polar orthorhombic ZrO2 (space group Pca2_1) with 12.5% of the cations replaced by In and 12.5% by Nb, unstressed, one Zr24In4Nb4O64 SQS, +P to −P along the lowest unconstrained path located, 32 f.u. switched; LDA (remark: not checked against measurements); energy barrier for polarization reversal: 28.2 meV per formula unit
gas-phase reaction RuCpEt(CO)2 + H2 → RuCpH(CO)2 + C2H6; transition-state theory on ωB97M-V//PBE0-D3(BJ) (remark: not checked against measurements; oxidative addition wasn't searched); log10 k_eff (s⁻¹) per molecule at 100 Pa co-reactant pressure and 200 °C: -18.2; log10 k_eff (s⁻¹) per molecule at 100 Pa co-reactant pressure and 300 °C: -14.3; log10 k_eff (s⁻¹) per molecule at 100 Pa co-reactant pressure and 400 °C: -11.5